Computed values

PET-MAD-S 1.6 (machine-learned potential) predicts that Cs2Ag2ZnHgSe4 in C222 (remark: doubtful: the cell and its end members may not have kept one structure) has a formation energy referenced to the I-4m2 phases of CsAgHgSe$_2$ and CsAgZnSe$_2$ of -15.13 meV atom⁻¹.